Calculated properties

Within PBEsol, CsI$_{4}$(001) surface (space group #14) (15.3 Å slab) is found to have an EA of 3.72 eV.
Within r2SCAN+D3(BJ), an ultrathin sheet of PtSSe (space group #164) (3 monolayers) (remark: doubtful) is found to have an EA of 4.43 eV.
ScZrTaO$_{6}$(100) surface (space group #102) (7.2 Å slab) was studied in TM, where its EA equals 4.06 eV.
Within HISS, the (11-20) surface of Cd2Hg2SSe3 (space group P3m1) (10.7 Å film) is found to have an EA of 4.36 eV.
Within HSEsol, Li$_{2}$BaSiTe$_{4}$(100) surface (space group #121) (11.2 Å slab) is found to have an EA of 4.04 eV.
Within r2SCAN, a (11-20)-oriented surface of thallium hexafluorogermanate (Tl$_{2}$GeF$_{6}$) (space group #164) (11.6 Å slab) is found to have an EA of 2.71 eV.
BeCuGaSe$_{3}$(010) surface (space group #8) (3.8 Å slab) was studied in r2SCAN, where its EA equals 3.53 eV.
Within r2SCAN, an ultrathin sheet of lead iodide (PbI$_{2}$) (space group #156) (4 monolayers) is found to have an EA of 3.71 eV.
The (100) surface of ReCr2O6 (space group P42/mnm) (9.0 Å film) was studied in HSE06 (remark: doubtful: the cells may be in different spin or electronic states, so their differences needn't come from the stated change), where its EA equals 5.96 eV.
CaLaAgSe$_{3}$(001) surface (space group #11) (17.9 Å slab) was studied in PBEsol, where its EA equals 4.07 eV.
LiCaSb(001) surface (space group #62) (8.2 Å slab) was studied in r2SCAN, where its EA equals 1.75 eV.
ordered PbS$_{0.2}$Se$_{0.6}$Te$_{0.2}$(010) surface (space group #8) (8.7 Å slab) was studied in r2SCAN, where its EA equals 3.38 eV.
Within HSE06, the (10-10) surface of GaAl2P3 (space group P31m) (17.3 Å film) is found to have an EA of 3.63 eV.
Within sX-LDA, the (010) surface of Cd2ZnSeTe2 (space group Cmc21) (11.4 Å film) is found to have an EA of 4.15 eV.
An ultrathin sheet of ThOI$_{2}$ (space group #160) (4 monolayers) was studied in rVV10 (remark: doubtful), where its EA equals 4.38 eV.
ordered Hg$_{0.2}$Zn$_{0.8}$Se$_{0.2}$Te$_{0.8}$(010) surface (space group #8) (8.6 Å slab) was studied in PBEsol+D3(BJ), where its EA equals 3.77 eV.
ScGeSe(100) surface (space group #129) (7.3 Å slab) was studied in r2SCAN+rVV10, where its EA equals 4.92 eV.
ordered Mg$_{0.4}$Cd$_{0.6}$S(100) surface (space group #44) (8.1 Å slab) was studied in PBEsol, where its EA equals 3.98 eV.
Within HSE12, Ba$_{4}$SbBr$_{5}$(110) surface (space group #12) (14.2 Å slab) is found to have an EA of 1.96 eV.
Within r2SCAN+rVV10, ordered PbSn$_{2}$S$_{1.5}$Se$_{1.5}$(110) surface (space group #10) (3.6 Å slab) is found to have an EA of 4.00 eV.
Within PBEsol, SrMg$_{5}$P$_{4}$(11-20) surface (space group #164) (6.3 Å slab) is found to have an EA of 3.55 eV.
ordered ZnS$_{0.4}$Se$_{0.2}$Te$_{0.4}$(010) surface (space group #8) (6.0 Å slab) was studied in HSE06, where its EA equals 3.25 eV.
Within SG4, a (110)-oriented film of CdSiSb$_{2}$ (thickness t ≈ 9 Å (ordered-cell indices)) is found to have an EA of 4.31 eV.
Within HSEsol, CuGa$_{2}$AsSe$_{2}$(010) surface (space group #36) (6.8 Å slab) is found to have an EA of 3.84 eV.